compound; symmetry; system; functional; remark; result
o-HfO₂; No. 29; Ti-vacancy pair (Ti_Hf–V_O), net charge +1, electron spin 1/2, host O site with 4 bonds to Hf averaging 2.18 Å, symmetry close to C1; HSE06; the electron may be partly the host's own; "net spin magnetization summed over all Hf sites 0.03 electrons; net spin magnetization summed over all O sites 0.10 electrons; net spin magnetization summed over all Ti sites 0.87 electrons"
HfZrO4; Pc; W on Hf's site next to interstitial O, polar orthorhombic phase, Hf and Zr in alternate (001) planes, charge -2, spin 1, about C1 symmetry; HSE06; -; "net spin magnetization summed over all Hf sites 0.02 electrons; net spin magnetization summed over all O sites 0.40 electrons; net spin magnetization summed over all W sites 1.53 electrons; net spin magnetization summed over all Zr sites 0.04 electrons"